According to PBEsol, a (111) film of AuCu3 (about 11 Å thick, with Ag for the outermost Cu) (remark: doubtful) has a density of states within about 0.2 eV of the Fermi level of 0.365 states/eV per atom.

According to PBEsol, the (001) surface of TiTe2 (space group Fd-3m) (8.1 Å film) (remark: doubtful) has a density of states within about 0.2 eV of the Fermi level of 0.337 states/eV per atom.